Computed values

| crystal | space group | case | method | remark | result |
|---|---|---|---|---|---|
| MoSSe | No. 8 | - | PBEsol+DMFT | - | long-time d-shell moment in the paramagnet (maximum over sites) 0.025 μB; max. instantaneous d moment 1.746 μB |
| Zr4TiTaN6 | No. 38 | - | PBEsol+DMFT | - | long-time d-shell moment in the paramagnet (maximum over sites) 0.059 μB; max. instantaneous d moment 1.417 μB; mass enhancement m*/m 1.036 |
| MgMnSn2O6 | No. 146 | - | PBEsol+DMFT | - | long-time d-shell moment in the paramagnet (maximum over sites) 4.854 μB; max. instantaneous d moment 4.869 μB |
| MnGaAl3 | No. 74 | - | PBEsol+DMFT | - | long-time d-shell moment in the paramagnet (maximum over sites) 0.554 μB; max. instantaneous d moment 1.971 μB; mass enhancement m*/m 1.489 |
| RuB | P-6m2 | -1.6% uniaxial strain along [11-20] | PBEsol+DMFT | - | long-time d-shell moment in the paramagnet (maximum over sites) 0.083 μB; max. instantaneous d moment 1.507 μB; mass enhancement m*/m 1.133 |
| YCrCo6 | No. 123 | - | PBEsol+DMFT | - | long-time d-shell moment in the paramagnet (maximum over sites) 0.452 μB; max. instantaneous d moment 2.058 μB; mass enhancement m*/m 1.726 |
| FePt3Ni12 | P4/mmm | at 8 GPa | PBEsol+DMFT | - | long-time d-shell moment in the paramagnet (maximum over sites) 2.515 μB; max. instantaneous d moment 2.738 μB |
| Sn2TiTe2Se4 | C2/m | -1% biaxial strain in the (001) plane | PBEsol+DMFT | - | long-time d-shell moment in the paramagnet (maximum over sites) 0.108 μB; max. instantaneous d moment 1.456 μB; mass enhancement m*/m 1.049 |
| Co2NiAl3 | P4/mmm | - | PBEsol+DMFT | - | long-time d-shell moment in the paramagnet (maximum over sites) 0.204 μB; max. instantaneous d moment 1.323 μB; mass enhancement m*/m 1.400 |
| Fe13Ge3 | No. 221 | - | PBEsol+DMFT | - | long-time d-shell moment in the paramagnet (maximum over sites) 2.311 μB; max. instantaneous d moment 2.574 μB |
| HfTiN | P4/nmm | on the lattice of HfCrN | PBEsol+DMFT | - | long-time d-shell moment in the paramagnet (maximum over sites) 0.240 μB; max. instantaneous d moment 1.610 μB; mass enhancement m*/m 1.196 |
| MoN | F-43m | - | PBEsol+DMFT | - | long-time d-shell moment in the paramagnet (maximum over sites) 0.488 μB; max. instantaneous d moment 1.843 μB; mass enhancement m*/m 1.535 |
| Ru2Ir9Co | No. 123 | at 1.5 GPa | PBEsol+DMFT | - | long-time d-shell moment in the paramagnet (maximum over sites) 0.391 μB; max. instantaneous d moment 1.568 μB; mass enhancement m*/m 1.141 |
| Zr2RuGe2 | No. 127 | - | PBEsol+DMFT | - | long-time d-shell moment in the paramagnet (maximum over sites) 0.054 μB; max. instantaneous d moment 1.490 μB; mass enhancement m*/m 1.052 |
| BiTiF6 | No. 148 | -0.75% uniaxial strain along [0001] | PBEsol+DMFT | - | long-time d-shell moment in the paramagnet (maximum over sites) 0.976 μB; max. instantaneous d moment 1.203 μB |
| FeIrAs | No. 189 | on the lattice of FeCoAs | PBEsol+DMFT | - | long-time d-shell moment in the paramagnet (maximum over sites) 1.454 μB; max. instantaneous d moment 2.091 μB; mass enhancement m*/m 3.044 |
| La2CrIr3P4 | No. 115 | - | PBEsol+DMFT | - | long-time d-shell moment in the paramagnet (maximum over sites) 2.724 μB; max. instantaneous d moment 3.170 μB |
| 1T-NbSe2 | - | - | PBEsol+DMFT | - | long-time d-shell moment in the paramagnet (maximum over sites) 0.166 μB; max. instantaneous d moment 1.706 μB; mass enhancement m*/m 1.121 |
| PdB2SiO6 | R-3 | - | PBEsol+DMFT | - | long-time d-shell moment in the paramagnet (maximum over sites) 1.722 μB; max. instantaneous d moment 1.790 μB |
| TiCoPtZn | No. 216 | - | PBEsol+DMFT | not the ground state | long-time d-shell moment in the paramagnet (maximum over sites) 0.746 μB; max. instantaneous d moment 1.595 μB; mass enhancement m*/m 2.272 |
| Pt5Ni4Co | No. 123 | +1.8% shear strain between [110] and [001] | PBEsol+DMFT | - | long-time d-shell moment in the paramagnet (maximum over sites) 1.220 μB; max. instantaneous d moment 1.772 μB; mass enhancement m*/m 1.916 |
| Mn4FePtNi4 | No. 83 | - | PBEsol+DMFT | - | long-time d-shell moment in the paramagnet (maximum over sites) 3.603 μB; max. instantaneous d moment 3.748 μB |
| Fe6GeSn | No. 123 | - | PBEsol+DMFT | - | long-time d-shell moment in the paramagnet (maximum over sites) 2.398 μB; max. instantaneous d moment 2.636 μB |
| RbCrS2O8 | No. 147 | - | PBEsol+DMFT | - | long-time d-shell moment in the paramagnet (maximum over sites) 2.948 μB; max. instantaneous d moment 3.080 μB |
| BaRu2SiP | I4mm | -3% uniaxial strain along [001] | PBEsol+DMFT | - | long-time d-shell moment in the paramagnet (maximum over sites) 0.037 μB; max. instantaneous d moment 1.411 μB; mass enhancement m*/m 1.090 |
| Mg4NiPtS8 | No. 12 | +1.6% uniaxial strain along [100] | PBEsol+DMFT | - | long-time d-shell moment in the paramagnet (maximum over sites) 0.166 μB; max. instantaneous d moment 1.136 μB; mass enhancement m*/m 1.111 |
| MoZr2N | No. 71 | - | PBEsol+DMFT | - | long-time d-shell moment in the paramagnet (maximum over sites) 0.172 μB; max. instantaneous d moment 1.789 μB; mass enhancement m*/m 1.088 |
| 1T-CrTe2 | - | - | PBEsol+DMFT | - | long-time d-shell moment in the paramagnet (maximum over sites) 3.116 μB; max. instantaneous d moment 3.382 μB |
| ZnTiN2 | No. 122 | - | PBEsol+DMFT | - | long-time d-shell moment in the paramagnet (maximum over sites) 0.000 μB; max. instantaneous d moment 1.335 μB |
| FePO4 | No. 88 | at 6 GPa | PBEsol+DMFT | - | long-time d-shell moment in the paramagnet (maximum over sites) 4.762 μB; max. instantaneous d moment 4.784 μB |
| CdI2-type VTe2 | - | -0.5% uniaxial strain along [0001] | PBEsol+DMFT | - | long-time d-shell moment in the paramagnet (maximum over sites) 0.939 μB; max. instantaneous d moment 2.120 μB; mass enhancement m*/m 1.914 |
| In2CoNiBi2 | No. 160 | on the lattice of In2CoNiSb2 | PBEsol+DMFT | - | long-time d-shell moment in the paramagnet (maximum over sites) 0.138 μB; max. instantaneous d moment 1.338 μB; mass enhancement m*/m 1.234 |